bond scission of adsorbed CH3CH(CH3)CH3 that gives CH3C(CH3)CH3* and H* on ruthenium (10-15) by harmonic transition-state theory on r²SCAN+rVV10//rev-vdW-DF2 (remark: the same calculation in rev-vdW-DF2 missed its lab check on barriers) → log10(k_1/s⁻¹), forward step, T = 200 °C 9.3, log10(k_1/s⁻¹), forward step, T = 300 °C 9.9, log10(k_1/s⁻¹), forward step, T = 400 °C 10.3, log10 of the reverse rate coefficient in s⁻¹ per surface site at 300 °C, for unit coverages of the reacting species 6.0, log10 of the reaction probability per gas-surface collision at 300 °C 0.0
the reaction cyclo[C(CCH)CHCH(O)CHCHCH]* + O* → cyclo[C(CC)CHCH(O)CHCHCH]* + OH* on Mo(111) by harmonic transition-state theory on RPBE//rev-vdW-DF2 → log10 of the forward rate coefficient in s⁻¹ per surface site at 200 °C, for unit coverages of the reactants 3.5, log10 of the forward rate coefficient in s⁻¹ per surface site at 300 °C, for unit coverages of the reactants 5.2, log10 of the forward rate coefficient in s⁻¹ per surface site at 400 °C, for unit coverages of the reactants 6.4, log10 of the reverse rate coefficient in s⁻¹ per surface site at 300 °C, for unit coverages of the reacting species 3.0